Computed values

| Compound | Symmetry | Theory | Rh 4d partial density of states at the Fermi level per eV per Rh atom | Pd 4d partial density of states at the Fermi level per eV per Pd atom | Pt 5d partial density of states at the Fermi level per eV per Pt atom |
|---|---|---|---|---|---|
| Pt$_{8}$Pd$_{3}$Rh | P1 | DFT-r2SCAN | 1.61 | 1.11 | 1.30 |